[Tersoff (force field)] SiC3 (Imm2) (remark: doubtful: it relaxed to a cell whose proportions differ from the given one's by over 8%): volume = 8 Å³/atom
[GFN1-xTB (tight binding)] wurtzite GaAs (P63mc), -0.75% biaxial strain in the (0001) plane: energy relative to the unstrained cell = 1.022 meV/atom, mean in-plane stress, positive in tension = -0.948 GPa